DFT results

With optPBE-vdW, we obtain for SrV2O4 (space group Cmcm, #63) an average DOS within approximately ±0.4 eV of the Fermi level of 0.480 states/eV per atom, a spin polarization near the Fermi level of 77.70 % and a highest spin magnetic moment among all atomic sites of 1.778 Bohr magnetons. Calculations on MgAgZn2Te4 (space group Ama2, #40) with r²SCAN yield an average DOS within approximately ±0.4 eV of the Fermi level of 0.393 states/eV per atom, a VRH shear modulus G of 12.29 GPa, an aggregate Young's modulus Y (VRH) of 33.78 GPa, a Hill-averaged Poisson ratio of 0.374, a longitudinal sound velocity vl (polycrystalline) of 3.404 km/s and a transverse sound velocity vt of the polycrystalline aggregate of 1.528 km/s. Calculations on W6Si3C2N (space group P2) (+1% biaxial strain in the (001) plane, other dimensions held) with HSE yield an average DOS within approximately ±0.4 eV of the Fermi level of 0.341 states/eV per atom, a strain energy of 5.063 meV/atom and a mean in-plane stress σ∥ (positive = tensile) of 6.121 GPa. Calculations on Mo2Ta2S5Se3 (space group P3m1, #156) (P = 3 GPa) with HSE06+D3(BJ) yield an average DOS within approximately ±0.4 eV of the Fermi level of 0.327 states/eV per atom. With GGA-PBEsol, we obtain for NbMo3Se5Te3 (space group P3m1, #156) an average DOS within approximately ±0.4 eV of the Fermi level of 0.262 states/eV per atom and a highest spin magnetic moment among all atomic sites of 0.000 Bohr magnetons. Calculations on Sc2FeZn4Ge2 (space group I4/mmm, #139) (FM) with BLYP yield an average DOS within approximately ±0.4 eV of the Fermi level of 0.456 states/eV per atom, a spin polarization near the Fermi level of -25.43 % and a highest spin magnetic moment among all atomic sites of 2.131 Bohr magnetons. Calculations on ZrCoSi (space group Pnma) (+2.4% biaxial strain in the (010) plane) with optPBE-vdW yield an average DOS within approximately ±0.4 eV of the Fermi level of 0.778 states/eV per atom, a strain energy of 13.68 meV/atom and a mean in-plane stress σ∥ (positive = tensile) of 5.800 GPa. Calculations on LiScPdGe (space group P4/nmm, #129) with GGA-PBEsol (remark: doubtful) yield an average DOS within approximately ±0.4 eV of the Fermi level of 0.444 states/eV per atom. With vdW-DF-cx, we obtain for Sn4SeS3Te4 (space group Cm, #8) (shear strain of +3.6% between the [010] and [100] directions) an average DOS within approximately ±0.4 eV of the Fermi level of 0.257 states/eV per atom. With r²SCAN, we obtain for GeP2 (space group Pa-3, #205) an average DOS within approximately ±0.4 eV of the Fermi level of 0.223 states/eV per atom, a VRH shear modulus G of 57.30 GPa, an aggregate Young's modulus Y (VRH) of 140.3 GPa, an elastic stiffness constant C11 of 144.1 GPa, an elastic stiffness constant C12 of 55.22 GPa and an elastic stiffness constant C44 of 67.95 GPa. With HSE, we obtain for YSbS (space group Pmmn, #59) (constrained to the YAsS lattice) an average DOS within approximately ±0.4 eV of the Fermi level of 0.054 states/eV per atom. Calculations on Sn4SbAs2 (space group P1, #1) with v2-sregTM yield an average DOS within approximately ±0.4 eV of the Fermi level of 0.352 states/eV per atom. Calculations on MnCoCu2Te4 (space group P-42m, #111) with BEEF-vdW yield an average DOS within approximately ±0.4 eV of the Fermi level of 0.630 states/eV per atom and a highest spin magnetic moment among all atomic sites of 3.332 Bohr magnetons. Calculations on Zr5S2Se4Te4 (space group P3m1, #156) (constrained to the Pt5S2Se4Te4 lattice) with r2SCAN+D3(BJ) yield an average DOS within approximately ±0.4 eV of the Fermi level of 0.276 states/eV per atom. Calculations on Ag3AuIn8 (space group I4/m, #87) with HSE12 (remark: doubtful) yield an average DOS within approximately ±0.4 eV of the Fermi level of 0.297 states/eV per atom. With vdW-DF-cx, we obtain for Nb6MoPd (space group Cmmm, #65) an average DOS within approximately ±0.4 eV of the Fermi level of 0.857 states/eV per atom. Calculations on MnCo2Ni9 (space group P4/mmm, #123) (P = 4 GPa) with r2SCAN+rVV10 (remark: doubtful) yield an average DOS within approximately ±0.4 eV of the Fermi level of 1.003 states/eV per atom. Calculations on Rb2MnFeC6N6 (space group Fm-3m, #225) ([111] axis strained uniaxially by -0.5%) with GGA-PBEsol yield an average DOS within approximately ±0.4 eV of the Fermi level of 0.265 states/eV per atom, a spin polarization near the Fermi level of -91.11 %, a highest spin magnetic moment among all atomic sites of 0.801 Bohr magnetons, a strain energy of 0.014 meV/atom and a uniaxial stress σ (positive in tension) of -0.060 GPa. With EV93, we obtain for W3ZrS7Te (space group P3m1, #156) (ε_biax = +1.6% in the (0001) plane) an average DOS within approximately ±0.4 eV of the Fermi level of 0.177 states/eV per atom. With r²SCAN, we obtain for FeCoMn4 (space group P21/m) (on the lattice of FeCoNi4) (remark: doubtful) an average DOS within approximately ±0.4 eV of the Fermi level of 1.013 states/eV per atom, a spin polarization near the Fermi level of -3.11 % and a highest spin magnetic moment among all atomic sites of 2.860 Bohr magnetons. Calculations on CoIn3 (space group P42/mnm, #136) ((100)-plane biaxial strain: +1.6%, cell clamped out of plane) with DFT-LDA yield an average DOS within approximately ±0.4 eV of the Fermi level of 0.512 states/eV per atom. Calculations on BaSrPt2Si2 (space group P-6m2, #187) with r²SCAN yield an average DOS within approximately ±0.4 eV of the Fermi level of 0.683 states/eV per atom. With GGA-PBEsol, we obtain for NbCo3NiAg (space group Cm, #8) (ordered Cm structure with 42% unlike-atom pairs) an average DOS within approximately ±0.4 eV of the Fermi level of 1.165 states/eV per atom, a spin polarization near the Fermi level of -35.52 %, a highest spin magnetic moment among all atomic sites of 0.804 Bohr magnetons and an E − E(R3m ordering) of 0.143 meV/atom. Calculations on Cr2Pd3Pt3 (space group Fmmm, #69) (collinear AFM, moments changing sign from one (001) plane to the next) with r²SCAN yield an average DOS within approximately ±0.4 eV of the Fermi level of 1.176 states/eV per atom and a highest spin magnetic moment among all atomic sites of 3.311 Bohr magnetons. With HSE, we obtain for Nb2Sn3S2Se8 (space group P3m1, #156) an average DOS within approximately ±0.4 eV of the Fermi level of 0.232 states/eV per atom. With WC, we obtain for Ti2MoWAg6Al6 (space group Fmmm, #69) ([010] axis strained uniaxially by +2.4%) an average DOS within approximately ±0.4 eV of the Fermi level of 0.694 states/eV per atom. With GGA-PBEsol, we obtain for Sn4Si7C (space group Pm) (+1% biaxial strain in the (010) plane) an average DOS within approximately ±0.4 eV of the Fermi level of 0.165 states/eV per atom, a strain energy of 1.888 meV/atom and a mean in-plane stress σ∥ (positive = tensile) of 1.396 GPa. Calculations on Sr2W3O8 (space group C2/m, #12) (constrained to the Sr2V3O8 lattice) with DFT-LDA (remark: doubtful: a missing or small moment may come from starting with too little spin, or none) yield an average DOS within approximately ±0.4 eV of the Fermi level of 0.462 states/eV per atom. Calculations on LaFeSe3 (space group Pnma) (spins alternating (110) planes) with GGA-PBEsol yield an average DOS within approximately ±0.4 eV of the Fermi level of 0.854 states/eV per atom, a highest spin magnetic moment among all atomic sites of 2.897 Bohr magnetons and a ΔE relative to the FM-initialized calculation of 23.63 meV per Fe atom. Calculations on SrMg2Pt4Si4 (space group I-42m, #121) (P = 5 GPa) with DFT-LDA yield an average DOS within approximately ±0.4 eV of the Fermi level of 0.279 states/eV per atom. With GGA-PBEsol, we obtain for W5Mo7 (space group P2/m) (remark: doubtful) an average DOS within approximately ±0.4 eV of the Fermi level of 0.557 states/eV per atom. With v2-sregTM, we obtain for Hf5S2Se6Te2 (space group P3m1, #156) (ε_biax = -1.2% in the (0001) plane) an average DOS within approximately ±0.4 eV of the Fermi level of 0.200 states/eV per atom.